Calculated properties

HSE12s run on Co3GaAl3 (space group R-3m), neutral Al-on-Ga antisite, 28-atom cell finished: DOS within ~0.4 eV of E_F = 0.204 states/eV per atom, spin polarisation of the electronic states near the Fermi level = 11.03 %, total spin magnetic moment of the cell = 16.64 Bohr magnetons, largest atomic spin magnetic moment = 1.565 Bohr magnetons
r2SCAN+D3(BJ) run on TaWS3Se (space group Cm, no. 8), Sb substituting for Ta (SbTa), with 16.7% antimony finished: DOS within ~0.4 eV of E_F = 0.290 states/eV per atom
r2SCAN-L run on V11Mo intermetallic (space group Immm, no. 71), neutral vanadium vacancy (Vac_{V}) (site 1 of 5), 24-atom supercell finished: DOS within ~0.4 eV of E_F = 1.489 states/eV per atom
HSE12s run on chromium cobalt germanide CrCoGe (space group P6_3/mmc, no. 194), As substituting for Ge (AsGe), 1/12 substitution (remark: doubtful: the run may have ended in a false, metastable or unconverged electronic or spin state) finished: DOS within ~0.4 eV of E_F = 0.288 states/eV per atom, spin polarisation of the electronic states near the Fermi level = 4.44 %, total spin magnetic moment of the cell = 50.64 Bohr magnetons, largest atomic spin magnetic moment = 3.079 Bohr magnetons
SG4 run on zirconium telluride Zr5Te6 (space group P-3m1, no. 164), Mo substituting for Zr (MoZr) (site 2 of 4), 1/15 substitution finished: DOS within ~0.4 eV of E_F = 0.635 states/eV per atom
optB88-vdW run on RuSn2 intermetallic (space group I4/mcm, no. 140) finished: DOS within ~0.4 eV of E_F = 0.655 states/eV per atom
HSE06 run on TiV2Nb2Cr2 intermetallic (space group C2/m, no. 12) finished: DOS within ~0.4 eV of E_F = 0.752 states/eV per atom, enthalpy of mixing ΔH_mix from the C2/m end members Ti3Nb2Cr2 and V3Nb2Cr2 = -19.05 meV atom⁻¹
HSE06 run on YRuZn2 intermetallic (space group I4/mmm, no. 139), neutral Ru vacancy (VRu), 32-atom supercell finished: DOS within ~0.4 eV of E_F = 0.326 states/eV per atom
LDA run on IrPt2 intermetallic (space group P-3m1, no. 164), Ru substituting for Ir (RuIr), 1/9 substitution finished: DOS within ~0.4 eV of E_F = 1.390 states/eV per atom
HSE06 run on Ti4SiGeW2C8 (space group Cm, no. 8) finished: DOS within ~0.4 eV of E_F = 0.241 states/eV per atom
PBEsol run on MnFe6Pt2Ni (space group P4mm), Cr substituting for Fe (next to 8 Fe and 4 Ni), 16.7% Cr (remark: doubtful) finished: DOS within ~0.4 eV of E_F = 1.141 states/eV per atom, spin polarisation of the electronic states near the Fermi level = -10.25 %, total spin magnetic moment of the cell = 8.964 Bohr magnetons, largest atomic spin magnetic moment = 2.742 Bohr magnetons
HSEsol run on strontium indium oxide Sr9In3O2 (space group P-3, no. 147), Ga substituting for In (GaIn) (site 1 of 2), 1/9 substitution finished: DOS within ~0.4 eV of E_F = 0.706 states/eV per atom
SCAN run on ScTiNi2 intermetallic (space group P4/mmm, no. 123) finished: DOS within ~0.4 eV of E_F = 0.820 states/eV per atom
r2SCAN run on Ti2NbMo5 intermetallic (space group I4/mmm, no. 139), neutral Mo vacancy (VMo) (next to 2 Mo, 2 Nb and 4 Ti), 32-atom supercell finished: DOS within ~0.4 eV of E_F = 1.001 states/eV per atom
r2SCAN run on Nb6MoSn intermetallic (space group Pm-3, no. 200), neutral Nb-on-Mo antisite defect (NbMo), 32-atom supercell finished: DOS within ~0.4 eV of E_F = 0.720 states/eV per atom
r2SCAN run on Sc3AuIn2 intermetallic (space group P4/mmm, no. 123) finished: DOS within ~0.4 eV of E_F = 0.797 states/eV per atom
HISS run on titanium niobium silicide Ti2NbSi2 (space group P4/mbm, no. 127) finished: DOS within ~0.4 eV of E_F = 0.352 states/eV per atom
PBEsol run on Sc2TiZnN (space group P4/mmm), neutral Sc vacancy, 30-atom cell finished: DOS within ~0.4 eV of E_F = 0.743 states/eV per atom
r2SCAN-L run on tantalum molybdenum tungsten nitride Ta4Mo3WN4 (space group I4mm, no. 107) finished: DOS within ~0.4 eV of E_F = 0.242 states/eV per atom
PBEsol run on iridium gallium oxide IrGaO4 (space group I4_1md, no. 109) finished: DOS within ~0.4 eV of E_F = 0.385 states/eV per atom, shear modulus (VRH average) = 99.21 GPa, Hill-averaged Young's modulus = 261.6 GPa, elastic constant C11 = 454.0 GPa, elastic constant C12 = 65.44 GPa, elastic constant C13 = 170.9 GPa
SOGGA run on Mg14InBi intermetallic (space group P4/mmm, no. 123), neutral In-on-Mg antisite defect (InMg) (site 3 of 5), 32-atom supercell finished: DOS within ~0.4 eV of E_F = 0.416 states/eV per atom
r2SCAN run on ScFe8Al3 intermetallic (space group P3m1, no. 156), neutral Al vacancy (VAl) (next to 4 Al and 12 Fe), 36-atom supercell finished: DOS within ~0.4 eV of E_F = 0.688 states/eV per atom, spin polarisation of the electronic states near the Fermi level = -34.38 %, total spin magnetic moment of the cell = 55.42 Bohr magnetons, largest atomic spin magnetic moment = 2.611 Bohr magnetons
SOGGA run on Pd6CuGa intermetallic (space group P4/mmm, no. 123), neutral Cu vacancy (VCu), 32-atom supercell finished: DOS within ~0.4 eV of E_F = 0.957 states/eV per atom
PBEsol run on ScZr4 intermetallic (space group C2/m, no. 12), neutral H interstitial (H_{i}), 30-atom supercell finished: DOS within ~0.4 eV of E_F = 1.352 states/eV per atom
HSE06 run on YTaN2 (space group R-3m) finished: DOS within ~0.4 eV of E_F = 0.275 states/eV per atom
r2SCAN run on Sn3Ge3Si8 (space group P1), neutral Sn interstitial, 42-atom cell finished: DOS within ~0.4 eV of E_F = 0.099 states/eV per atom
r2SCAN+SOC run on La2ZnGa3Al4 intermetallic (space group P-4m2, no. 115) finished: DOS within ~0.4 eV of E_F = 0.371 states/eV per atom
PBEsol run on ScRu3Sn2 intermetallic (space group P-3m1, no. 164), neutral Sn vacancy (VSn) (site 2 of 3), 36-atom supercell (remark: doubtful) finished: DOS within ~0.4 eV of E_F = 0.771 states/eV per atom
PBEsol run on L10 AuCu (space group P4/mmm, no. 123), Co substituting for Cu (CoCu), 1/16 substitution finished: DOS within ~0.4 eV of E_F = 0.389 states/eV per atom, total spin magnetic moment of the cell = 1.632 Bohr magnetons, largest atomic spin magnetic moment = 1.610 Bohr magnetons
r2SCAN run on RhNi5Cu6 intermetallic (space group P2/m, no. 10) finished: DOS within ~0.4 eV of E_F = 1.102 states/eV per atom, spin polarisation of the electronic states near the Fermi level = -54.68 %, largest atomic spin magnetic moment = 0.603 Bohr magnetons
r2SCAN run on Cr3Sn intermetallic (space group Pm-3n, no. 223) finished: DOS within ~0.4 eV of E_F = 0.898 states/eV per atom
PBEsol run on YbPdPt4 intermetallic (space group Cmmm, no. 65) (remark: doubtful: two programs disagree under PBEsol) finished: DOS within ~0.4 eV of E_F = 0.704 states/eV per atom, enthalpy of mixing ΔH_mix from the P6/mmm end members YbPt5 and YbPd5 = 9.103 meV atom⁻¹